Computed values

Calculations on FeVMoO$_7$ in P$\bar{1}$ with r²SCAN+U with the gap of HSE06, with independent particles yield an optical constant k of the film at 248 nm of 0.82 and a thin-film refractive index (n) at λ = 248 nm of 2.62.
With r²SCAN, we obtain for Ba8V7O22 in R-3m a calculated density of 5.42 g cm⁻³, an energy above the convex hull of competing phases of 0 meV/atom and an energy of cohesion of 6.05 eV per atom.
Calculations on strontium hexafluorosilicate in R$\bar{3}$m with an optimally tuned hybrid with spin-orbit coupling yield a calculated E$_g$ of 13.7 eV.
Calculations on La$_2$PdCu$_3$ in Fmmm with r²SCAN yield a calculated density of 7.54 g cm⁻³, an energy above the convex hull of competing phases of 9 meV/atom, an energy of cohesion of 4.32 eV per atom and a DOS at the Fermi level of 0.74 per eV per atom.
Calculations on the (101) surface plane of Tb$_5$S$_7$ in C2/m with r²SCAN+rVV10 yield an E$_{surf}$ of 0.9 J/m2.
With r²SCAN, we obtain for GdNbRu$_2$ in P4/mmm a net magnetic moment μ of 1.7 Bohr magnetons per atom.
Calculations on Y2(CN2)3 in R-3c with HSE yield a calculated E$_g$ of 5.2 eV.
With r²SCAN+U, we obtain for the (0001) surface of Mn2FeCr3O8 in R-3m (remark: may be polar) an E$_{surf}$ of 1.9 J/m2.
With r²SCAN, we obtain for Ta5Mo4Fe in R-3m a net magnetic moment μ of 0.0 Bohr magnetons per atom.
With r²SCAN, we obtain for warwickite-type MgScO(BO$_3$) (temperature: 300) a r2SCAN Boltzmann-transport lattice thermal conductivity κ$_l$ along the best-conducting direction at room temperature of 8.33 W/(m·K), a directionally averaged lattice thermal conductivity κ$_l$ at room temperature for a monoisotopic composition (Peierls–Boltzmann equation, r2SCAN) of 6.49 W/(m·K), a r2SCAN BTE 4ph share of heat-carrying phonon scattering at room temperature of 11.9 %, a phonon mean free path at which the normalized cumulative κ$_L$ reaches 0.5 (BTE with r2SCAN, T = 300 K) of 16.5 nm, an a-axis lattice thermal conductivity at room temperature (r2SCAN, phonon BTE) of 6.05 W/(m·K) and a r2SCAN lattice thermal conductivity κ$_L$ in the b direction at room temperature from the phonon Boltzmann equation of 8.33 W/(m·K).
With r²SCAN+U, we obtain for alpha-FeSO4 in Cmcm a calculated density of 3.61 g cm⁻³ and an energy above the convex hull of competing phases of -64 meV/atom. Measurements on it find a density of 3.65 g/cm³ (α, CrVO4 type, powder, X-ray density).
Calculations on HfZr$_4$C$_5$ in R$\bar{3}$m with r²SCAN yield a formation energy from the elements of -1.0 eV per atom.
Calculations on CaNiSn in P2$_1$/c with r²SCAN yield a current spin polarization P (majority minus minority) of 0.00 %, a lowest plasma frequency ω$_p$ along any direction of 1.57 eV, a maximum plasma frequency over all directions of 3.25 eV, a ρλ product of 35.0 10⁻¹⁶ Ω m², a resistivity–mean free path product along the most favorable axis of 22.4 10⁻¹⁶ Ω m² and a ρ × λ (worst-case axis) of 77.9 10⁻¹⁶ Ω m².
Calculations on MgIn2Te4 in I-4 with r²SCAN yield a formation energy from the elements of -0.6 eV per atom.
With r²SCAN, we obtain for ZnInAlS$_4$ in I$\bar{4}$ an average volume per atom of 23 Å3/atom.
With r²SCAN, we obtain for C14 NbMn$_2$ an incompressibility of 112 GPa.